{"formula": "rock salt magnesium oxide", "case": "point defect Hg_Mg, charge +2, spin 1, about Oh symmetry, nucleus: Hg with 6 O at 2.15 to 2.16 Å, part of the defect and with the most spin", "xc": "HSE06", "net unpaired spin inside the atomic Voronoi polyhedron [electrons]": 0.392, "l = 0 projected spin population in the atom's PAW sphere [electrons]": -0.048, "PAW-sphere p spin population of the atom [electrons]": -0.050, "atomic d spin population ρd (PAW sphere) [electrons]": 0.458}
{"formula": "m-hafnia", "case": "F_O–Lu_Hf pair, charge +1, spin 1/2, on the O site with 3 Hf at a mean 2.08 Å, about C1 symmetry, nucleus: Hf with 7 O at 2.04 to 2.24 Å, 2.15 Å from the atom with the most spin", "xc": "HSE06", "net unpaired spin inside the atomic Voronoi polyhedron [electrons]": -0.012, "PAW-sphere p spin population of the atom [electrons]": -0.001, "atomic d spin population ρd (PAW sphere) [electrons]": -0.012}
{"formula": "cubic diamond (carbon)", "case": "point defect Ga_C, charge 0, spin 1/2, about C3v symmetry, nucleus: C with 4 C at 1.52 to 1.56 Å, 4.17 Å from the atom with the most spin, mean of 3 alike", "xc": "r²SCAN on HSE06 geometries", "net unpaired spin inside the atomic Voronoi polyhedron [electrons]": 0.016}
{"formula": "monoclinic ZrO2", "sg": "P21/c", "case": "Cr on Zr's site, charge 0, spin 1, about C1 symmetry, nucleus: Cr with 6 O at 1.79 to 2.33 Å, part of the defect and with the most spin", "xc": "PBEsol on HSE06 geometries", "net unpaired spin inside the atomic Voronoi polyhedron [electrons]": 1.937}
{"formula": "zinc blende gallium arsenide", "case": "Ga_As–Ga_As pair, charge +1, spin 1/2, about Cs symmetry, nucleus: Ga with 4 As at 2.44 to 2.45 Å, 5.72 Å from the atom with the most spin, mean of 2 alike", "xc": "PBEsol on HSE06 geometries", "remark": "the ground state is unsure", "net unpaired spin inside the atomic Voronoi polyhedron [electrons]": 0.021}
{"formula": "HZO", "sg": "Pc, no. 7", "case": "W_Hf–V_O pair, polar orthorhombic phase, Hf and Zr in alternate (001) planes, charge +1, spin 1/2, on the O site with 2 Hf and 2 Zr at a mean 2.19 Å, about C1 symmetry, nucleus: Zr with 6 O at 2.06 to 2.23 Å, 3.41 Å from the atom with the most spin", "xc": "HSE06", "net unpaired spin inside the atomic Voronoi polyhedron [electrons]": -0.031, "l = 0 projected spin population in the atom's PAW sphere [electrons]": -0.003, "PAW-sphere p spin population of the atom [electrons]": -0.001, "atomic d spin population ρd (PAW sphere) [electrons]": -0.012}
{"formula": "diamond cubic silicon", "sg": "Fd3̄m, no. 227", "case": "Ge_Si–Se_Si pair, charge +1, spin 1/2, about C3v symmetry, nucleus: Ge with 3 Si at 2.37 to 2.38 Å and 1 Se at 2.66 Å, part of the defect and with the most spin", "xc": "HSE06", "remark": "probably depends on the cell's size", "net unpaired spin inside the atomic Voronoi polyhedron [electrons]": 0.142, "l = 0 projected spin population in the atom's PAW sphere [electrons]": 0.005, "PAW-sphere p spin population of the atom [electrons]": 0.069}
{"formula": "4H-silicon carbide", "case": "Cl_C–Mg_Si pair, 4H polytype, charge 0, spin 1/2, on the hexagonal site of C and the quasi-cubic site of Si, about C1 symmetry, nucleus: C with 4 Si at 1.85 to 1.90 Å, 4.36 Å from the atom with the most spin", "xc": "r²SCAN on HSE06 geometries", "net unpaired spin inside the atomic Voronoi polyhedron [electrons]": 0.013}